First-principles data

Task: estimate the binary-encounter-Bethe (BEB) theory on G0W0 levels//ωB97X-D3(BJ) result for gaseous IrMe(CO)3 (name: tricarbonyl(methyl)iridium) (remark: not checked against measurements).
Answer: peak total electron-impact ionization cross section 19.1 Å² and electron energy at the peak of the ionization cross section 80 eV

Q: What does binary-encounter-Bethe (BEB) theory on G0W0 levels//ωB97X-D3(BJ) give for gaseous GaF2I (name: difluoroiodogallium) (remark: this method missed its lab check)?
A: The peak total electron-impact ionization cross section is 9.56 Å².